Calculated properties

SrPuO<sub>4</sub>(11-20) slab (R-3m), d<sub>slab</sub> = 5.8 Å by r2SCAN (remark: doubtful) -> electron work function 4.4 eV
Y<sub>3</sub>CuAl<sub>3</sub>Si<sub>2</sub>(10-10) slab (P-62m), d<sub>slab</sub> = 5.9 Å by HSE06 -> electron work function 3.1 eV
ScGeTe<sub>3</sub>, freestanding sheet by r2SCAN+SOC -> electron work function 5.4 eV
ScZrSe(101) slab (P4/nmm), d<sub>slab</sub> = 10.4 Å by PBEsol -> electron work function 3.5 eV